Calculated properties

r²SCAN+rVV10 gives an N atom (bonded to 2 C and Si, and to Si of the surface; N-C 1.49 to 1.51 Å, N-Si 2.13 Å, N-surface Si 1.81 Å) of intact adsorbed SiH2(NEt2)2 on pristine β-Si₃N₄(0001) (adsorbed at an areal density of 0.67/nm²) (remark: the surface is metastable, as it has a lower form; partly dissociated, with a bond stretched by over 18%; at best metastable, as a reacted form is lower) a height above the adsorbate-free surface's top heavy atom of 1.5 Å.
r²SCAN+rVV10 gives an N atom (bonded to 2 C and Hf, and to Ga of the surface; N-C 1.49 to 1.50 Å, N-Hf 2.22 Å, N-surface Ga 2.02 Å) of intact adsorbed Hf(NMe2)4 on pristine β-Ga₂O₃(010) (adsorbed at an areal density of 0.73/nm²) (remark: the surface is metastable, as it has a lower form; partly dissociated, with a bond stretched by over 18%; a bond of the surface opens) a height above the adsorbate-free surface's top heavy atom of 1.7 Å.
r²SCAN+rVV10 gives an O atom (in C3CoNO4; bonded to C; O-C 1.13 Å) of reacted Co(CO)3(NO) (split into C2CoNO3 (on Ir) and CO (on Ir and O)) on Ir(111)-(2×2) with 0.25 ML of O in fcc sites (adsorbed at an areal density of 0.98/nm²) (remark: other products may be lower) a height above the adsorbate-free surface's top heavy atom of 4.1 Å.
r²SCAN+rVV10 gives a Cl atom (in Cl2OS; bonded to S; Cl-S 2.43 Å) of reacted SOCl2 (turned into CH3Cl2OS (with CH3 from the slab, on Si)) on (101) surface of α-cristobalite SiO₂ bearing 2.4 trimethylsiloxy and 2.4 OH groups per square nanometer (adsorbed at an areal density of 0.61/nm²) (remark: one of several forms of this termination; other products may be lower) a height above the adsorbate-free surface's top heavy atom of 1.0 Å.
r²SCAN+rVV10 gives a Cl atom (bonded to Ta, and to Hf of the surface; Cl-Ta 2.41 Å, Cl-surface Hf 2.79 Å) of intact adsorbed TaCl5 on bare monoclinic HfO2(001) (coverage 0.95 per nm²) (remark: the surface is metastable, as it has a lower form; at best metastable, as a reacted form is lower) a height above the adsorbate-free surface's top heavy atom of 1.4 Å.